Simulation summary

amorphous HfO2 with 6.7 OH groups/nm², Cl atom (bonded to Nb; Cl-Nb 2.31 Å) of intact adsorbed NbCl5, θ = 0.84 nm⁻² by r²SCAN ΔSCF on r²SCAN+rVV10 geometries (remark: its lab check passed, but had no case like this; one small patch, and a learned potential made the glass; a bond of the surface opens) => Cl 2p3/2 binding energy (referenced to the vacuum level of the adsorbate-free surface, calibrated to one measured line) 203.60 eV
Q³ α-cristobalite SiO2(101) surface (4.9 SiOH nm⁻²), band of the scissor of CH2 bonded to C and Mo (one mode per cell) at the reacting site after the step O-MoCl4* + BEt3 → O-MoEtCl3* + BEt2Cl (earlier: MoCl5 binds at O-H and loses Cl as HCl), lateral cell size 1.6 nm² by DFT-PBEsol (remark: not checked against measurements; the product may have lower forms) => integrated IR absorption intensity per cell, polarised along the surface normal 4.8 km/mol